Calculated properties

Task: estimate the HISS result for a Si vacancy near the interface of SiO2 on the polar faces of 4H-SiC (model 3) (5.8 Å into the 4H-SiC from interface 1, the Si face, (0001), of 4H-SiC against SiO2, at a site bonded to 4 C) (remark: one site in one model; a metastable level in HSE06; the defect moves or rebonds away from this site; includes a wider rearrangement of the stack; the same calculation in HSE06 missed its lab check).
Answer: (+1/-1) charge transition level above the VBM of 4H-SiC 2.34 eV